Computed values

formula & space group & case & theory & result \\
\hline
TiScB$_{4}$ & P6/mmm, #191 & - & DFT-r2SCAN & density of states within about 0.2 eV of the Fermi energy 0.245 states/eV per atom; Drude plasma energy ħω_p averaged over directions 5.345 eV; Drude plasma frequency for light polarized in the basal plane 5.437 eV; unscreened plasma frequency along c 5.155 eV; direction-averaged ρλ 11.21 10⁻¹⁶ Ω m²; in-plane ρ$_{0}$ × λ (⊥ c) 10.72 10⁻¹⁶ Ω m² \\
Fe$_{2}$Pb$_{2}$OS$_{2}$F$_{2}$ & I4/mmm, #139 & (001) in-plane biaxial strain of -1% & DFT (LDA) & density of states within about 0.2 eV of the Fermi energy 0.582 states/eV per atom; near-E$_{F}$ spin polarization -44.82 %; largest atomic spin magnetic moment 3.041 μB \\
Rh$_{2}$RuTa & P4/mmm, #123 & - & DFT-PBEsol & density of states within about 0.2 eV of the Fermi energy 0.779 states/eV per atom; Fermi-surface average of v$_{F}$ 4.740 10⁵ m/s; Hill-averaged shear modulus G$_{H}$ 164.6 GPa; E$_{Hill}$ 417.0 GPa; elastic modulus C$_{11}$ 435.4 GPa; elastic modulus C$_{12}$ 241.4 GPa \\
Ge$_{3}$S$_{2}$Se$_{4}$ & P$\bar{3}$m1, #164 & - & rVV10 & density of states within about 0.2 eV of the Fermi energy 0.293 states/eV per atom \\
Rh2CuAl & P4/mmm & on the lattice of Ni2CuAl & DFT-r2SCAN & density of states within about 0.2 eV of the Fermi energy 0.931 states/eV per atom; Fermi-surface average of v$_{F}$ 3.575 10⁵ m/s; Drude plasma energy ħω_p averaged over directions 6.186 eV; Drude plasma frequency for light polarized in the basal plane 6.153 eV; unscreened plasma frequency along c 6.250 eV; direction-averaged ρλ 6.011 10⁻¹⁶ Ω m² \\
SnSTe & P3m1, #156 & - & DFT (LDA) & density of states within about 0.2 eV of the Fermi energy 0.338 states/eV per atom \\
PtBaGe$_{3}$ & I4mm, #107 & - & DFT (LDA) & density of states within about 0.2 eV of the Fermi energy 0.320 states/eV per atom \\
AlMoTi$_{4}$ & P4/mmm, #123 & in the unit cell of V$_{4}$MoAl & OFR2 & density of states within about 0.2 eV of the Fermi energy 1.100 states/eV per atom \\
CuNi$_{2}$Fe & P4/mmm, #123 & - & DFT-PBEsol & density of states within about 0.2 eV of the Fermi energy 0.787 states/eV per atom; Fermi-surface average of v$_{F}$ 3.672 10⁵ m/s; near-E$_{F}$ spin polarization -41.24 %; Hill-averaged shear modulus G$_{H}$ 86.90 GPa; E$_{Hill}$ 227.6 GPa; elastic modulus C$_{11}$ 332.0 GPa \\
NbHfCo$_{4}$Si$_{4}$ & Cmmm, #65 & - & r2SCAN+rVV10 & density of states within about 0.2 eV of the Fermi energy 0.411 states/eV per atom \\
GaNb & Cmcm, #63 & - & DFT-r2SCAN & density of states within about 0.2 eV of the Fermi energy 0.248 states/eV per atom; Fermi-surface average of v$_{F}$ 4.596 10⁵ m/s \\
C$_{3}$Si$_{2}$ & I4$_{1}$/amd, #141 & - & DFT-r2SCAN & density of states within about 0.2 eV of the Fermi energy 0.124 states/eV per atom \\
ordered Sn$_{0.4}$Si$_{0.4}$Ge$_{0.2}$ & R3m, #160 & - & PBEsol+SOC & density of states within about 0.2 eV of the Fermi energy 0.048 states/eV per atom \\
NbIr & P4/mmm & -1.6% biaxial strain in the (110) plane & DFT-PBEsol & density of states within about 0.2 eV of the Fermi energy 0.771 states/eV per atom; Fermi-surface average of v$_{F}$ 6.316 10⁵ m/s; energy relative to the unstrained structure 8.422 meV atom⁻¹; average of the two in-plane principal stresses (tension taken as positive) -5.430 GPa \\
Nb2Pd & Fmmm & -0.5% biaxial strain in the (100) plane & rev-vdW-DF2 & density of states within about 0.2 eV of the Fermi energy 0.704 states/eV per atom; Fermi-surface average of v$_{F}$ 5.074 10⁵ m/s; energy relative to the unstrained structure 0.366 meV atom⁻¹; average of the two in-plane principal stresses (tension taken as positive) -0.751 GPa \\
CdFeRhSc & F$\bar{4}$3m, #216 & - & DFT-HSE06 & density of states within about 0.2 eV of the Fermi energy 0.897 states/eV per atom; near-E$_{F}$ spin polarization -53.56 %; largest atomic spin magnetic moment 3.244 μB \\
AlZr$_{2}$ & I4/mmm, #139 & in the unit cell of Ti$_{2}$Al & DFT (LDA) & density of states within about 0.2 eV of the Fermi energy 0.721 states/eV per atom; Fermi-surface average of v$_{F}$ 4.463 10⁵ m/s \\
AlZn$_{2}$Y$_{4}$Li & R$\bar{3}$m, #166 & - & DFT-PBEsol & density of states within about 0.2 eV of the Fermi energy 1.031 states/eV per atom; Hill-averaged shear modulus G$_{H}$ 31.51 GPa; E$_{Hill}$ 79.57 GPa; elastic modulus C$_{11}$ 109.1 GPa; elastic modulus C$_{12}$ 34.43 GPa; elastic modulus C$_{13}$ 25.00 GPa \\
AlTi$_{4}$ & I4/m, #87 & in the unit cell of Zr$_{4}$Al & r2SCAN+D3(BJ) & density of states within about 0.2 eV of the Fermi energy 1.115 states/eV per atom; near-E$_{F}$ spin polarization 6.87 %; largest atomic spin magnetic moment 0.463 μB \\
Al$_{5}$PtRh$_{4}$ & P4/mmm, #123 & - & HSEsol & density of states within about 0.2 eV of the Fermi energy 0.204 states/eV per atom \\
LaBaTe$_{2}$ & R$\bar{3}$m, #166 & (0001) in-plane biaxial strain of +2% & vdW-DF-cx & density of states within about 0.2 eV of the Fermi energy 0.509 states/eV per atom; Fermi-surface average of v$_{F}$ 5.202 10⁵ m/s; energy relative to the unstrained structure 4.580 meV atom⁻¹; average of the two in-plane principal stresses (tension taken as positive) 1.008 GPa \\
MoAs$_{2}$ & C2/m, #12 & P = 10 GPa & DFT-HSE06 & density of states within about 0.2 eV of the Fermi energy 0.171 states/eV per atom \\
Hf2NbSe2Te4 & P3m1 & +1% uniaxial strain along [11-20] & HSE12s & density of states within about 0.2 eV of the Fermi energy 0.322 states/eV per atom \\
In$_{2}$NSb & R3m, #160 & - & DFT (LDA) & density of states within about 0.2 eV of the Fermi energy 0.413 states/eV per atom \\